Pt₅B₂ (No. 2) by r2SCAN+SOC → density of states within about 0.4 eV of the Fermi level 0.380 states/eV per atom
IrNi7 (Fm-3m) by HISS → density of states within about 0.4 eV of the Fermi level 0.298 states/eV per atom, spin polarisation near the Fermi level -37.23 %, largest spin moment on one atom 1.093 μB
anti-CdI2-type Ti₂O, Pb replacing Ti, sublattice concentration 1/18 by r²SCAN → density of states within about 0.4 eV of the Fermi level 0.407 states/eV per atom
AgInSe₂ (No. 166), Pb replacing In, sublattice concentration 1/7 by WC → density of states within about 0.4 eV of the Fermi level 0.357 states/eV per atom
WPO₅ (No. 15) by r²SCAN → density of states within about 0.4 eV of the Fermi level 0.406 states/eV per atom
Y3InS (Cmcm), Se substituting for S, 1 in 6 by HSE → density of states within about 0.4 eV of the Fermi level 0.591 states/eV per atom
Zr7C3N4 (Cm), As substituting for N (site 2 of 4), 1 in 12 by WC → density of states within about 0.4 eV of the Fermi level 0.262 states/eV per atom
YRhAu₂ (No. 123), neutral B at an interstitial site, 32-atom simulation cell by r2SCAN+SOC (remark: doubtful) → density of states within about 0.4 eV of the Fermi level 0.331 states/eV per atom
ordered Hf₁.₅Ti₀.₅VSi₂Ge (No. 25) by optB86b-vdW → density of states within about 0.4 eV of the Fermi level 0.727 states/eV per atom
ordered Ta₁.₅Nb₀.₅VC₃ (No. 156), neutral vacancy on the C sublattice (site 6 of 6), 48-atom simulation cell by r²SCAN → density of states within about 0.4 eV of the Fermi level 0.375 states/eV per atom
CuIn2S2Se2 (C2), neutral Se-on-Cu antisite, 35-atom cell by DFT-LDA → density of states within about 0.4 eV of the Fermi level 0.479 states/eV per atom
W₂Pd (No. 129) by r²SCAN → density of states within about 0.4 eV of the Fermi level 0.794 states/eV per atom, shear modulus (Hill average) 46.85 GPa, Young's modulus (Hill average) 133.1 GPa, elastic constant C11 354.0 GPa, elastic constant C12 285.2 GPa, elastic constant C13 215.6 GPa
Ni₃CuAl₄ (No. 229) by HSE → density of states within about 0.4 eV of the Fermi level 0.251 states/eV per atom
Ti₃Ni₄ (No. 148), Lu replacing Ti, sublattice concentration 1/12 by HSE → density of states within about 0.4 eV of the Fermi level 0.487 states/eV per atom
Hf₃NbMo₂N₆ (No. 146) by EV93 → density of states within about 0.4 eV of the Fermi level 0.287 states/eV per atom
Cu₂HfP₂ (No. 164) by DFT-LDA → density of states within about 0.4 eV of the Fermi level 0.166 states/eV per atom
Zr3Ti2C4N (Imm2) by optB86b-vdW → density of states within about 0.4 eV of the Fermi level 0.204 states/eV per atom
Mg₂Ni₃In₃ (No. 193), neutral H at an interstitial site, 32-atom simulation cell by HSE → density of states within about 0.4 eV of the Fermi level 0.240 states/eV per atom
ordered Ga₀.₄Al₀.₆ (No. 166), neutral Al self-interstitial, 65-atom simulation cell by DFT-LDA → density of states within about 0.4 eV of the Fermi level 0.366 states/eV per atom
Zr4InC2Se (P-6m2) by HSE → density of states within about 0.4 eV of the Fermi level 0.185 states/eV per atom
Rh5In7 (I4mm), neutral Rh vacancy (10-fold site), 36-atom cell by OFR2 → density of states within about 0.4 eV of the Fermi level 0.571 states/eV per atom
Pd5Se8 (I-4m2) by LAK → density of states within about 0.4 eV of the Fermi level 0.364 states/eV per atom
ordered Hf₀.₂₅Ti₀.₇₅As₀.₅P₀.₅ (No. 156), C replacing P (next to 6 Ti), sublattice concentration 1/8 by r2SCAN-L → density of states within about 0.4 eV of the Fermi level 0.427 states/eV per atom
LuSc₃Nb₄Si₄ (No. 107) by GGA-PBEsol → density of states within about 0.4 eV of the Fermi level 0.782 states/eV per atom, highest zone-centre vibration of the computed cell 341.2 cm⁻¹